Simulation summary

According to r2SCAN meta-GGA, Ru2Ag (space group P6_3/mmc, hexagonal) has a calculated band gap of 0.00 eV.
According to r2SCAN meta-GGA, In5Au (space group P4/mmm, tetragonal) has a volume of 24.4 Å³ per atom.